First-principles data

Crystal  Symmetry  Case  Method  Electron work function [eV]
RhPd2In6  P-3m1  (0001)-oriented surface, slab thickness = 10.8 Å  r2SCAN  3.9